GGA-PBEsol gives a neutral Pb vacancy in Pb2CdSe2Te (space group P-3m1) (24-atom cell, from the pure elements) an E_form of 1.9 eV.
mTASK gives Ti₂RuCoSi₂(100) (space group Pmn2₁, orthorhombic) (7.6 Å thin film) a DOS near E_F (about ±0.2 eV) of 0.615 states/eV per atom.
PET-OMAD-S (machine-learned potential) gives RbCaSb(100) (space group P4/nmm, tetragonal) (10.7 Å thin film) a surface energy of 0.4 J m⁻².
optB86b-vdW predicts that Ti₂NbAl₃(010) (space group Cmmm, orthorhombic) (11.9 Å thin film) (remark: doubtful: it includes the strain energy of another functional's geometry) has a surface energy of 1.9 J m⁻².
r²SCAN gives BaPdTe (space group I4₁md, tetragonal) a cell length a of 4.660 Å, a lattice parameter c of 16.36 Å, a theoretical density of 6.944 g cm⁻³, a mean NN distance of 2.988 Å and a minimum nearest-neighbour distance of 2.701 Å.
HSE06 gives CsPb₂F₅(100) (space group I4/mmm, tetragonal) (9.4 Å thin film) (remark: doubtful: the cells may differ in a second way, such as a distortion that only some of them made, so their differences needn't come from the stated change) a surface energy of 0.1 J m⁻².
HISS gives B2 ScZn (space group Pm-3m) a DOS near E_F (about ±0.4 eV) of 0.498 states/eV per atom.
SOGGA gives a neutral Ga vacancy (site 3 of 4) in Ga₄Al₂BP₇ (space group R3m, rhombohedral) (56-site supercell) (remark: doubtful) a total magnetic moment per cell of 1.083 μB.
AM05 predicts that a neutral In-on-Co antisite in LaCoIn5 (space group P4/mmm) (28-atom cell, from the pure elements) (remark: doubtful: it includes the strain energy of another functional's geometry) has an E_form of 0.7 eV.
HISS+SOC predicts that AuAgIn(110) (space group I4mm, tetragonal) (10.1 Å thin film) has an electron work function of 4.6 eV.
TPSS predicts that a neutral Al vacancy (13-fold site) in Ir₃PtAl₄ (space group P4/mmm, tetragonal) (32-site supercell) has a DOS near E_F (about ±0.4 eV) of 0.253 states/eV per atom.
GGA-PBEsol gives Mn₂CoAl (space group P4mm, tetragonal) (remark: doubtful) a calculated bandgap of 0.0 eV.